Computed values

r2SCAN meta-GGA predicts that Cu₃VSeS₃ (space group R3m) (temperature: 300 K) has a lattice thermal conductivity (a) of 8.7 W/(m K), a lattice thermal conductivity (b) of 8.7 W/(m K) and a lattice thermal conductivity (c) of 9.7 W/(m K).
r2SCAN+U predicts that CoGaCrO₄ (space group P4₁22) has a rms displacement along one axis at 0 K (Co) of 0.039 Å, a rms displacement along one axis at 0 K (Ga) of 0.035 Å, a rms displacement along one axis at 0 K (Cr) of 0.035 Å and a rms displacement along one axis at 0 K (O) of 0.050 Å.
r2SCAN meta-GGA predicts that Ba₂Cu₃O₅ (space group Immm) has a mean on site force constant (Ba) of 98 N/m, a mean on site force constant (Cu) of 176 N/m and a mean on site force constant (O) of 115 N/m.
r2SCAN meta-GGA predicts that Bi₇O₅F₁₁ (space group C2) (temperature: 300 K) has a lattice thermal conductivity (a) of 1.1 W/(m K), a lattice thermal conductivity (b) of 0.99 W/(m K) and a lattice thermal conductivity (c) of 1.5 W/(m K).
r2SCAN+SOC gives electrons in Ba₂ZnF₆ (space group I4/mmm) a Seebeck coefficient at 900 K (doping 1e+18 per cm³) of -572 μV/K, a Seebeck coefficient at 900 K (doping 1e+19 per cm³) of -375 μV/K, a Seebeck coefficient at 900 K (doping 1e+20 per cm³) of -188 μV/K and a Seebeck coefficient at 900 K (doping 1e+21 per cm³) of -56 μV/K.
r2SCAN meta-GGA gives bismuth tungstate (space group Cmc2₁) (remark: has imaginary modes) a most imaginary phonon frequency of -67 cm-1 and a highest phonon frequency of 994 cm-1.
r2SCAN and r2SCAN+rVV10 predicts that Ba₃As₂P (space group P6̄2m) has an electronic permittivity of 7.31, an ionic permittivity of 5.73, a refractive index of 2.70, a birefringence of 0.440, a reflectance below the gap of 0.212 and an electronic polarisability of 33.7 Å³ per formula unit.
r2SCAN meta-GGA predicts that Rb₂CdO₂ (space group Pbcn) has a static permittivity of 10.2.